Calculated properties

Sn2S3 (P21/m), (10-1) surface, ending in SnS over S, from the bulk band edges
functional: r2SCAN+rVV10
E_vac − E_CBM: 4.9 eV
expt.: Sn2S3 (Pnma): electron affinity 3.56 eV (single crystal, 300 K, XPS and IPES)

Ba6OSi2 (#14), (0 0 1) slab, top layer 2 Ba, then Ba, from the bulk band edges
functional: HSE06
E_vac − E_CBM: 2.1 eV

HgCdSeS (R3m), (01-18) surface, ending in HgSe (out of HgCdSeS) over HgCdSeS, from the bulk band edges
functional: r2SCAN+rVV10
E_vac − E_CBM: 5.6 eV

Br4K2Pd (#123), (1 0 0) slab, top layer a half layer of K, then 2 Br, from the bulk band edges
functional: HSE06
E_vac − E_CBM: 3.0 eV

Nd3UO6Cl3 (P63/m), (10-10) surface, ending in Cl over Nd, from the bulk band edges
functional: HSE06
remark: 4f levels left out
E_vac − E_CBM: 3.8 eV

Bi2GdIO4 (#123), (0 0 1) slab, top layer a half layer of I, then Bi, from the bulk band edges
functional: r²SCAN
E_vac − E_CBM: 5.1 eV

InMnO3 (#194), (10-11) slab, top layer a half layer of In, then 2 O, from the bulk band edges
functional: HSE06
E_vac − E_CBM: 3.3 eV

CrLa2S6Sc (#14), (1 0 -1) slab, top layer S, then S and S, from the bulk band edges
functional: HSE06
E_vac − E_CBM: 4.1 eV